First-principles data

Crystal	Space group	Case	Theory	Remark	Result
the aqueous oxidation of the Si-As bond of SiH2(OH)-AsH2 (a cluster model of arsenic-doped silicon) by H2O2	-	3 further explicit waters, etchant at 1 mol/L, an alternative to the lowest path found, multistep oxidation	DLPNO-CCSD(T)/CBS//B3LYP-D4 plus ωB97M-V/SMD solvation	this method missed its lab check	Gibbs energy barrier at 25 °C (largest rise from the reactants or any minimum reached first) 110.4 kJ/mol
Cu(hfac)(cod) adsorbed on Al-terminated θ-CuAl2(001)	-	cod: 1,5-cyclooctadiene, hfac: hexafluoroacetylacetonate	detailed balance with unit sticking on rev-vdW-DF2	this method missed its lab check on binding energies; a bond is so stretched that an adsorbate may be little more than its pieces; some starts fell apart, so it may be short-lived	log10 of the desorption rate constant in s⁻¹ (200 °C) -13.7; log10 of the desorption rate constant in s⁻¹ (300 °C) -7.9; log10 of the desorption rate constant in s⁻¹ (400 °C) -3.9
gaseous NCCC	-	-	ωB97M-V//ωB97X-D3(BJ)	not checked against measurements	adiabatic electron affinity 4.50 eV
BH3 adsorbed on Ru(0001), with a full layer of H in fcc hollows	-	coverage 0.99 per nm², intact	vdW-DF2	not checked against measurements; a bond of the surface opens	adsorption energy (against half a free B2H6 molecule) 0.10 eV
amorphous phase of InGaZnO<sub>4</sub> (3 K/ps quench)	-	O atom (bonded to 1 In, 1 Ga and 1 Zn at 1.86 to 2.13 Å), no defects, quench #4	r2SCAN	such values missed their lab check; a learned potential made the glass; the sign means little, as η is near 1	quadrupole coupling C_Q of ¹⁷O 2.87 MHz; field-gradient asymmetry η 0.96
TaN	Fm-3m	in tension along [110], other stresses relaxed	r2SCAN	in r2SCAN the structure is unstable, or nearly so, even before it's strained	strain energy (at 1% tensile strain) 0.5 meV/atom; strain energy (at 2.5% tensile strain) 3.4 meV/atom; strain energy (at 5% tensile strain) 13.8 meV/atom; strain energy (at 6.2% tensile strain) 20.6 meV/atom; strain energy (at 6.9% tensile strain) 24.4 meV/atom; strain energy (at 7.2% tensile strain) 26.2 meV/atom
bare (001) surface of monoclinic HfO<sub>2</sub>	-	Cl atom (bonded to Mo) of intact adsorbed MoO2Cl2, at a coverage of 0.95/nm²	HSE06 ΔSCF on r²SCAN+rVV10 geometries	not checked against measurements; the surface is metastable, as it has a lower form; partly dissociated, with a bond stretched by over 18%; at best metastable, as a reacted form is lower; a bond of the surface opens	core-level Cl 2p3/2 binding-energy shift (relative to Cl bonded to Mo in gaseous MoO2Cl2) -2.70 eV
native copper oxide modeled as Cu<sub>2</sub>O(100) with 5.6 bridging OH nm⁻²	-	reaction HfCp(OMe)3 → Hf(C5H5)(OMe)2* + OMe* (with one of the surface's OH pulled off it and onto the Hf, so that the unit has no bond to the surface; HfCp(OMe)3 = (cyclopentadienyl)trimethoxohafnium), 1.43 nm² supercell, gas pressure 10 Pa	transition-state theory on optB88-vdW//r²SCAN+rVV10	r2SCAN+rVV10 missed its lab check on sticking probabilities; with estimated vibrations	log10 of the rate constant of the reaction from the adsorbed state in s⁻¹ (250 °C) 8.8
cubic In<sub>2</sub>O<sub>3</sub>	-	Fe<sub>In</sub> defect, most stable geometry for each charge state	r2SCAN	not checked against measurements	transition level above valence band (+1/0) 0.69 eV; pressure coefficient of the transition level's height above the valence band (+1/0) 6 meV/GPa; pressure coefficient of the transition level's depth below the conduction band (+1/0) 28 meV/GPa
gas-phase ion-pair formation e⁻ + SiH(NMe2)2 → Si(NMe2)2⁺ + H⁻ + e⁻	-	-	CCSD(T)//ωB97X-D3(BJ)	not checked against measurements	thermochemical threshold energy at 0 K 8.63 eV
SiI<sub>2</sub> adspecies on the Si termination of Mo<sub>5</sub>Si<sub>3</sub>(110)	-	-	r²SCAN+rVV10//rev-vdW-DF2	the same calculation in rev-vdW-DF2 missed its lab check on binding energies	harmonic free energy of adsorption at 10 Pa (200 °C) -1.75 eV; harmonic free energy of adsorption at 10 Pa (300 °C) -1.48 eV; harmonic free energy of adsorption at 10 Pa (400 °C) -1.21 eV
wurtzite AlN	P63mc	vacancy of Al next to a vacancy of N, in its lowest form at each charge	DD-r²SCAN	not checked against measurements	lowest principal value of the elastic dipole (positive if it expands the crystal) (charge 0) 7.0 eV; middle principal value of the elastic dipole (positive if it expands the crystal) (charge 0) 12.1 eV; highest principal value of the elastic dipole (positive if it expands the crystal) (charge 0) 15.0 eV